DFT results

When SnMg2LaSi in I4mm is calculated with r2SCAN meta-GGA, the ħω_p is 4.42 eV, the Fermi velocity v_F (rms) is 6.17 ×10⁵ m/s, the ρ·λ is 16.2 ×10⁻¹⁶ Ω m², the minimum unscreened plasma frequency is 3.38 eV, the largest principal plasma frequency is 5.99 eV and the ρ × λ (best axis) is 9.49 ×10⁻¹⁶ Ω m².

We ran r2SCAN meta-GGA on RuZr6Si2 in P-62m and found that its ħω_p is 3.15 eV, its Fermi velocity v_F (rms) is 2.55 ×10⁵ m/s, its ρ·λ is 13.7 ×10⁻¹⁶ Ω m², its minimum unscreened plasma frequency is 2.62 eV, its largest principal plasma frequency is 4.01 eV and its ρ × λ (best axis) is 9.00 ×10⁻¹⁶ Ω m².

When Zr6O in P-31m is calculated with r2SCAN meta-GGA, the ħω_p is 2.79 eV, the Fermi velocity v_F (rms) is 3.28 ×10⁵ m/s, the ρ·λ is 21.7 ×10⁻¹⁶ Ω m², the minimum unscreened plasma frequency is 2.27 eV, the largest principal plasma frequency is 3.62 eV and the ρ × λ (best axis) is 13.8 ×10⁻¹⁶ Ω m².

We ran r2SCAN meta-GGA on Sn2Ga2Sr in I4/mmm and found that its ħω_p is 6.61 eV, its Fermi velocity v_F (rms) is 11.7 ×10⁵ m/s, its ρ·λ is 14.2 ×10⁻¹⁶ Ω m², its minimum unscreened plasma frequency is 2.52 eV, its largest principal plasma frequency is 7.89 eV and its ρ × λ (best axis) is 10.2 ×10⁻¹⁶ Ω m².

When LaBi2F11 in Ibam is calculated with r2SCAN meta-GGA, the ħω_p is 0.77 eV, the Fermi velocity v_F (rms) is 2.26 ×10⁵ m/s, the ρ·λ is 199 ×10⁻¹⁶ Ω m², the minimum unscreened plasma frequency is 0.33 eV, the largest principal plasma frequency is 1.20 eV and the ρ × λ (best axis) is 89.9 ×10⁻¹⁶ Ω m².

We ran r2SCAN meta-GGA on EuMgCdAs2 in P3m1 and found that its ħω_p is 0.19 eV, its Fermi velocity v_F (rms) is 1.85 ×10⁵ m/s, its minimum unscreened plasma frequency is 0.12 eV, its largest principal plasma frequency is 0.22 eV and its degree of spin polarization of the current is 74 %.

We ran r2SCAN meta-GGA on ZnNi9Hf2 in P4/mmm and found that its ħω_p is 2.61 eV, its Fermi velocity v_F (rms) is 2.78 ×10⁵ m/s, its ρ·λ is 24.5 ×10⁻¹⁶ Ω m², its minimum unscreened plasma frequency is 2.23 eV, its largest principal plasma frequency is 2.78 eV and its ρ × λ (best axis) is 20.9 ×10⁻¹⁶ Ω m².

We ran r2SCAN meta-GGA on AuCu2La in Cmcm and found that its ħω_p is 4.14 eV, its Fermi velocity v_F (rms) is 5.12 ×10⁵ m/s, its ρ·λ is 15.8 ×10⁻¹⁶ Ω m², its minimum unscreened plasma frequency is 3.28 eV, its largest principal plasma frequency is 4.51 eV and its ρ × λ (best axis) is 13.7 ×10⁻¹⁶ Ω m².